DFT results

| Crystal | Case | Functional | Remark | Spectral weight kept by the unfolded band (at the Fermi surface) [%] | Share of the band on Zn (at the Fermi surface) [%] | Share of the band on the replaced atom before doping (at the Fermi surface) [%] |
|---|---|---|---|---|---|---|
| BAs (F-43m) at 6.25% Zn occupancy of the B site (2.3×10²¹ Zn atoms per cm³) | periodic charge-neutral doping, pristine r2SCAN lattice constants, SOC not included | HSE06 on r²SCAN geometries | not checked against measurements | 64 | 8.8 | 2.8 |